Simulation summary

Crystal & System & Functional & Result \\
\hline
gas-phase ligand-exchange reaction Ti(CH$_3$)Br$_3$ + Al(CH$_3$)$_3$ → Ti(CH$_3$)$_2$Br$_2$ + Al(CH$_3$)$_2$Br & - & ωB97X-D3(BJ) & Ti-Br distance (reacting bond in the first reactant) 2.32 Å; Ti-Br Mayer bond order (reacting bond in the first reactant) 1.17; Hirshfeld charge on the Ti in the first reactant 0.37 e; Al-C distance (reacting bond in the second reactant) 1.96 Å; Al-C Mayer bond order (reacting bond in the second reactant) 1.05; Hirshfeld charge on the Al in the second reactant 0.59 e \\
product complex of the vapor-phase ligand redistribution TiBr$_4$ + Ga(CH$_3$)$_3$ → Ti(CH$_3$)Br$_3$ + Ga(CH$_3$)$_2$Br & spin singlet & ωB97X-D3(BJ) & Ti-Br distance (bond that the reaction breaks) 2.61 Å; Ti-Br Mayer bond order (bond that the reaction breaks) 0.64; Ga-C distance (bond that the reaction breaks) 4.36 Å; Ga-C Mayer bond order (bond that the reaction breaks) 0.00; Ti-C distance (bond that the reaction forms) 2.02 Å; Ti-C Mayer bond order (bond that the reaction forms) 1.24 \\